Compound  Space group  Theory  Result
intermetallic NbRu6Ga5  Cmmm  r²SCAN  elastic tensor component C44 120 GPa; elastic tensor component C55 110 GPa; elastic tensor component C66 92.5 GPa
C10H8N14Zn  P-1  r2SCAN+rVV10  elastic tensor component C24 -1.3 GPa; elastic tensor component C25 1.6 GPa; elastic tensor component C26 -3.8 GPa; elastic tensor component C34 -0.9 GPa; elastic tensor component C35 2.1 GPa; elastic tensor component C36 -0.8 GPa
Pd2InSi  Pmmn  r²SCAN  elastic tensor component C11 135 GPa; elastic tensor component C12 116 GPa; elastic tensor component C13 99.2 GPa; elastic tensor component C22 160 GPa; elastic tensor component C23 98.4 GPa; elastic tensor component C33 152 GPa
N1 S3 Sc4  Cmmm  r²SCAN  elastic tensor component C44 72.5 GPa; elastic tensor component C55 112 GPa; elastic tensor component C66 65.8 GPa
MgHgSe2 (magnesium mercury selenide)  C2/m  r2SCAN+rVV10  elastic tensor component C44 11.8 GPa; elastic tensor component C55 22.0 GPa; elastic tensor component C66 16.2 GPa; elastic tensor component C15 18.0 GPa; elastic tensor component C25 4.9 GPa; elastic tensor component C35 34.4 GPa
In3AsSe3  Pmn21  r2SCAN+rVV10  elastic tensor component C44 19.3 GPa; elastic tensor component C55 23.5 GPa; elastic tensor component C66 5.6 GPa
Mn13Ge2 (manganese germanide)  P-1  r²SCAN  elastic tensor component C11 160 GPa; elastic tensor component C12 21.4 GPa; elastic tensor component C13 63.1 GPa; elastic tensor component C22 155 GPa; elastic tensor component C23 58.3 GPa; elastic tensor component C33 122 GPa
RaPbF6  R-3  r²SCAN  elastic tensor component C11 75.1 GPa; elastic tensor component C12 19.9 GPa; elastic tensor component C13 13.4 GPa; elastic tensor component C33 105 GPa; elastic tensor component C44 13.4 GPa; elastic tensor component C14 -4.7 GPa
intermetallic LaCu2Al10  Fmmm  r²SCAN  elastic tensor component C44 55.1 GPa; elastic tensor component C55 36.9 GPa; elastic tensor component C66 52.2 GPa
intermetallic FeRh2Al8  Immm  r²SCAN  elastic tensor component C11 278 GPa; elastic tensor component C12 71.7 GPa; elastic tensor component C13 103 GPa; elastic tensor component C22 190 GPa; elastic tensor component C23 100 GPa; elastic tensor component C33 219 GPa
Na2 Rb2 S1 Se1  P4mm  r2SCAN+rVV10  elastic tensor component C11 45.7 GPa; elastic tensor component C12 8.2 GPa; elastic tensor component C13 18.7 GPa; elastic tensor component C33 37.3 GPa; elastic tensor component C44 9.9 GPa; elastic tensor component C66 16.6 GPa
alluaudite-type NaCu4(AsO4)3  -  r²SCAN  elastic tensor component C46 7.5 GPa
La3Mg2Pd3In  Amm2  r²SCAN  elastic tensor component C11 97.5 GPa; elastic tensor component C12 59.1 GPa; elastic tensor component C13 60.7 GPa; elastic tensor component C22 92.3 GPa; elastic tensor component C23 46.3 GPa; elastic tensor component C33 91.2 GPa
Y2I3 (yttrium iodide)  C2/m  r2SCAN+rVV10  elastic tensor component C11 22.1 GPa; elastic tensor component C12 8.0 GPa; elastic tensor component C13 8.9 GPa; elastic tensor component C22 59.1 GPa; elastic tensor component C23 9.5 GPa; elastic tensor component C33 24.1 GPa
C12H18  P-1  r2SCAN+rVV10  elastic tensor component C24 -1.5 GPa; elastic tensor component C25 -1.5 GPa; elastic tensor component C26 -2.9 GPa; elastic tensor component C34 4.1 GPa; elastic tensor component C35 1.5 GPa; elastic tensor component C36 -2.8 GPa
N1 Si1 Ti3  Cmcm  r²SCAN  elastic tensor component C44 123 GPa; elastic tensor component C55 149 GPa; elastic tensor component C66 170 GPa
V4CN  P21/c  r²SCAN  elastic tensor component C11 494 GPa; elastic tensor component C12 154 GPa; elastic tensor component C13 152 GPa; elastic tensor component C22 461 GPa; elastic tensor component C23 162 GPa; elastic tensor component C33 493 GPa
Ti4V2Mo  R-3m  r²SCAN  elastic tensor component C11 195 GPa; elastic tensor component C12 117 GPa; elastic tensor component C13 89.5 GPa; elastic tensor component C33 189 GPa; elastic tensor component C44 53.7 GPa; elastic tensor component C14 -4.0 GPa
C8H8DyNO9  P-1  r2SCAN+rVV10  elastic tensor component C11 43.1 GPa; elastic tensor component C12 14.9 GPa; elastic tensor component C13 21.5 GPa; elastic tensor component C22 62.2 GPa; elastic tensor component C23 37.3 GPa; elastic tensor component C33 85.8 GPa
intermetallic Ti2Zn5Sn  Pbam  r²SCAN  elastic tensor component C11 199 GPa; elastic tensor component C12 51.5 GPa; elastic tensor component C13 73.9 GPa; elastic tensor component C22 200 GPa; elastic tensor component C23 74.9 GPa; elastic tensor component C33 188 GPa
intermetallic Na2MgSn  P63/mmc  r²SCAN  elastic tensor component C11 71.9 GPa; elastic tensor component C12 16.1 GPa; elastic tensor component C13 6.1 GPa; elastic tensor component C33 42.6 GPa; elastic tensor component C44 15.0 GPa
As8 Te9  R-3m  r2SCAN+rVV10  elastic tensor component C11 101 GPa; elastic tensor component C12 28.0 GPa; elastic tensor component C13 23.3 GPa; elastic tensor component C33 37.5 GPa; elastic tensor component C44 21.8 GPa; elastic tensor component C14 -11.8 GPa
N2 Se2 Te1  C2/m  r2SCAN+rVV10  elastic tensor component C11 55.9 GPa; elastic tensor component C12 15.4 GPa; elastic tensor component C13 5.0 GPa; elastic tensor component C22 55.1 GPa; elastic tensor component C23 4.9 GPa; elastic tensor component C33 10.4 GPa
CaInIrO6 (calcium indium iridium oxide)  P-31c  r²SCAN  elastic tensor component C11 211 GPa; elastic tensor component C12 118 GPa; elastic tensor component C13 63.9 GPa; elastic tensor component C33 86.3 GPa; elastic tensor component C44 47.9 GPa; elastic tensor component C15 9.9 GPa
C13H17NO3  P-1  r2SCAN+rVV10  elastic tensor component C24 -0.5 GPa; elastic tensor component C25 2.3 GPa; elastic tensor component C26 -0.4 GPa; elastic tensor component C34 4.2 GPa; elastic tensor component C35 5.8 GPa; elastic tensor component C36 3.8 GPa
Bi5Ir2O12 (bismuth iridium oxide)  C2/m  r²SCAN  elastic tensor component C46 2.1 GPa
C4H8CuO6  P-1  r2SCAN+rVV10  elastic tensor component C44 9.0 GPa; elastic tensor component C55 6.2 GPa; elastic tensor component C66 10.3 GPa; elastic tensor component C14 -0.5 GPa; elastic tensor component C15 0.3 GPa; elastic tensor component C16 1.2 GPa
intermetallic Ag2Al3  Immm  r²SCAN  elastic tensor component C11 114 GPa; elastic tensor component C12 80.4 GPa; elastic tensor component C13 91.5 GPa; elastic tensor component C22 153 GPa; elastic tensor component C23 72.7 GPa; elastic tensor component C33 154 GPa
Ba2LaB18 (barium lanthanum boride)  P4/mmm  r²SCAN  elastic tensor component C11 435 GPa; elastic tensor component C12 25.6 GPa; elastic tensor component C13 25.1 GPa; elastic tensor component C33 430 GPa; elastic tensor component C44 110 GPa; elastic tensor component C66 112 GPa
MnC6H2O4N2·2H2O  P-1  r2SCAN+rVV10  elastic tensor component C44 17.8 GPa; elastic tensor component C55 37.2 GPa; elastic tensor component C66 14.3 GPa; elastic tensor component C14 10.7 GPa; elastic tensor component C15 -35.7 GPa; elastic tensor component C16 -17.5 GPa
Fe1 K2 P2 S6  P21/c  r²SCAN  elastic tensor component C11 81.4 GPa; elastic tensor component C12 10.3 GPa; elastic tensor component C13 10.2 GPa; elastic tensor component C22 26.0 GPa; elastic tensor component C23 10.5 GPa; elastic tensor component C33 18.3 GPa
Ag2 Al1 S4 Sb1  P1  r²SCAN  elastic tensor component C24 10.0 GPa; elastic tensor component C25 -4.8 GPa; elastic tensor component C26 -11.9 GPa; elastic tensor component C34 5.6 GPa; elastic tensor component C35 -6.1 GPa; elastic tensor component C36 -5.1 GPa